DFT results

Q: What does r2SCAN meta-GGA give for NiRh3Cd2 [R-3m, #166]?
A: The volume is 15.5 Å³/atom.

Task: estimate the r2SCAN meta-GGA result for Ni6SiB2 [Immm].
Answer: density 7.93 g/cm³, energy above competing phases 25 meV/atom, cohesive energy 5.35 eV/atom and states at Fermi level 0.54 per eV per atom

Q: What does RPA on RPBE's orbitals, for r²SCAN+rVV10's lowest face give for TaMo2 [I4/mmm, #139]?
A: The surface energy by the RPA is 3.30 J/m².

Task: estimate the r2SCAN meta-GGA result for Ir3Ge [I4/mcm, #140].
Answer: shear modulus 118 GPa and Young's modulus 313 GPa

Q: What does r²SCAN+rVV10 give for GdHCl2 (0001) [P63/mmc, #194]?
A: The surface energy is 0.11 J/m2.

Task: estimate the r²SCAN+rVV10 result for the (112) surface of AgSn2Se3 [Immm].
Answer: work function 4.78 eV

Q: What does r²SCAN, Reuss's bound at 300 K give for WC-type HfS?
A: The Reuss bulk modulus at 300 K by r2SCAN is 154.6 GPa.

Q: What does r2SCAN meta-GGA give for Ca5Si3 [I4/mcm, #140]?
A: The theoretical band gap is 0.00 eV.